Simulation summary

HSE06 gives triclinic Sc₇TaW₁₂O₄₈ (P1, no. 1) a theoretical band gap Eg of 0.54 eV.